DFT results

A (100) slab of strontium cobalt tungstate (space group I4/m) (5.5 Å thick film) was studied in HSE06 (remark: not the ground state; doubtful: this k-mesh is coarse for a metal), where its ionization potential equals 6.0 eV. A V_Ti× center (next to 2 Ag, 7 Cu and 3 Ti) in Ti3AgCu4 (space group Pmm2) (32-atom cell, chemical potentials of the pure elements) was studied in rev-vdW-DF2 (remark: doubtful: it includes the strain energy of another functional's geometry), where its energy of formation equals 1.6 eV. A V_O× center (3-fold site) in BaFeS2O8 (space group P-3) (supercell of 36 atoms) was studied in revPBE0 (remark: doubtful), where its calculated widest DOS gap near the Fermi level EF equals 4.698 eV. A 2D form of SnSi4C3Ge2 (space group Imm2) (number of layers: 1) was studied in r²SCAN+rVV10 (remark: doubtful: differences from other cells or methods may come from unequal k-meshes, smearings or other settings), where its N(E) within ~0.2 eV of EF equals 0.150 states/eV per atom. A (110) slab of hafnium germanate (space group I41/amd) (11.8 Å thick film) was studied in HSE06, where its EA equals 3.6 eV. Rh3Si (space group I4/mcm) was studied in r²SCAN+SOC, where its formation energy equals -0.5 eV/atom. A V_Mn× center (site 2 of 2) in Mn4CuAl5 (space group P4/mmm) (40-atom cell, chemical potentials of the pure elements) was studied in N12 (remark: doubtful: it includes the strain energy of another functional's geometry), where its energy of formation equals 1.5 eV. Within r2SCAN, an As_Sn center in Cu4ZnSn (space group F-43m) (1 out of 4) is found to have a N(E) within ~0.4 eV of EF of 0.231 states/eV per atom. Within N12, a (010) slab of TiMo8 (space group C2/m) (8.8 Å thick film) is found to have a N(E) within ~0.2 eV of EF of 0.908 states/eV per atom. Cd substituting for Si in BaSi2 (space group P4332) (12.5% Cd) was studied in HSE06, where its calculated E_LUMO − E_HOMO equals 0.099 eV. A S_Te center (5-fold site) in a sheet of InSbTe2 (1 out of 16) was studied in PBEsol, where its length of lattice vector a equals 4.416 Å, its lattice parameter b equals 4.399 Å, its distance between the outermost atomic planes equals 9.294 Å, its average distance from the impurity site to the 5 nearest atoms equals 2.874 Å and its relative change in area per atom equals -0.727 %. A Sn_Te center (site 1 of 3) in 1T'-tantalum(IV) telluride (space group C2/m) (Sn doping level: 8.33%) was studied in LDA, where its N(E) within ~0.4 eV of EF equals 0.527 states/eV per atom.